Computed values

[r²SCAN] Pd2PtB (space group Pnma), slab: large (remark: −1.38 eV on another face): S adsorption energy (r2SCAN) = -0.88 eV